Simulation summary

water-solvated [Cr(C3H2O4)(OH)(H2O)3] complex, octahedral, quartet, ligand bound by 2 carboxyl O; ligand, in any protonation state: malonate | ωB97M-V/SMD//B3LYP-D4 with no outer waters | E_HOMO: -9.783 eV | lowest virtual orbital energy εL (possibly a diffuse state): 0.575 eV | ΔE_solv (continuum model): -228.1 kJ/mol | dipole magnitude: 16.42 D
[Ru(C3H4N2)2(H2O)4]2+ in water, octahedral, singlet, ligand bound by 2 ring N, protonated at ring N ×2; ligand, in any protonation state: pyrazole | ωB97M-V/SMD//B3LYP-D4 with no outer waters | E_HOMO: -8.007 eV | lowest virtual orbital energy εL (possibly a diffuse state): 0.454 eV | ΔE_solv (continuum model): -786.0 kJ/mol | dipole moment about the center of mass: 9.40 D